Al2Nb [P6_422]; HSE06; formation energy -0.16 eV per atom